DFT results

DFT (PBE) gives orthorhombic GaAlNBi (Pmm2) a V/N of 20.1 A^3/atom. PBE+D3(BJ) gives W2Mo2SSe7 (P3m1) (-0.5% biaxial strain in the (0001) plane) a V/N of 19.3 A^3/atom.